Simulation summary

compound & space group & system & method & volume [Å3/atom] \\
\hline
tetragonal Cu2Ni2InSb & P-4m2 & superlattice period 2 + 2 & DFT (r2SCAN) & 15 \\
HfZrCSi & Pm & - & DFT (r2SCAN) & 16 \\